Al₄In₄P₃As₅ [Cm, monoclinic], neutral P antisite on the As site (PAs) (site 2 of 5), 32-atom cell, chemical potentials of the pure elements
functional: MS0
remark: doubtful: it includes the strain energy of another functional's geometry
formation energy E_f: -0.14 eV

Al₂Pd₉Nb [P4/mmm, tetragonal], neutral Al monovacancy (VAl), 48-atom cell, chemical potentials of the pure elements
functional: PET-OMAD-S (machine-learned potential)
formation energy E_f: 3.66 eV

In₄CuMg [I4/mcm, tetragonal], neutral Cu monovacancy (VCu), 24-atom cell, chemical potentials of the pure elements
functional: DFT-PBEsol
formation energy E_f: 0.51 eV

Co₆Fe₅Mn [Immm, orthorhombic], neutral Mn antisite on the Co site (MnCo) (next to 6 Fe and 2 Mn), 24-atom cell, chemical potentials of the pure elements
functional: r2SCAN+rVV10
remark: doubtful: it includes the strain energy of another functional's geometry
formation energy E_f: 1.16 eV